First-principles data

| Crystal | Space group | Theory | Result |
|---|---|---|---|
| monoclinic PdGeBi | C2/m, No. 12 | DFT-r2SCAN | bare Drude plasma energy 4.91 eV; smallest eigenvalue of the unscreened plasma frequency tensor 4.43 eV; lowest plasmon frequency 15.45 eV; plasmonic quality factor −ε$_1$/ε$_2$ at 633 nm 0.24; solar absorptance of an opaque sample 34 %; VLT (10 nm film) 17 % |
| tetragonal ordered Ti$_2$Ge$_{0.5}$Si$_{0.5}$ | P4/mcc, No. 124 | DFT-r2SCAN | bare Drude plasma energy 3.10 eV; smallest eigenvalue of the unscreened plasma frequency tensor 2.48 eV; lowest plasmon frequency 18.12 eV; solar absorptance of an opaque sample 44 %; VLT (10 nm film) 25 %; hyperbolic spectral bandwidth Δ(ħω) 0.00 eV |
| tetragonal ScV$_2$ | I4/mmm, No. 139 | DFT-r2SCAN | bare Drude plasma energy 3.21 eV; smallest eigenvalue of the unscreened plasma frequency tensor 2.86 eV; lowest plasmon frequency 9.32 eV; solar absorptance of an opaque sample 47 %; VLT (10 nm film) 18 %; hyperbolic spectral bandwidth Δ(ħω) 0.00 eV |
| hexagonal Zr$_2$PTe | P6$_3$/mmc, No. 194 | DFT-r2SCAN | bare Drude plasma energy 4.05 eV; smallest eigenvalue of the unscreened plasma frequency tensor 3.03 eV; lowest plasmon frequency 18.40 eV; solar absorptance of an opaque sample 49 %; VLT (10 nm film) 38 %; hyperbolic spectral bandwidth Δ(ħω) 0.00 eV |